Simulation summary

| formula | system | functional | remark | d_min(Sc-Cu) [Å] | Bader charge on the scandium solute [e] | dilation normal to the GB plane relative to the clean GB [Å] |
|---|---|---|---|---|---|---|
| Sc at the Σ3 (111)[1-10] symmetric tilt grain boundary (coherent twin) in fcc Cu | substituting for Cu, 1.51 solute atoms per nm² | DFT-r2SCAN | the solute's site lies off the boundary plane | 2.60 | 1.51 | 0.07 |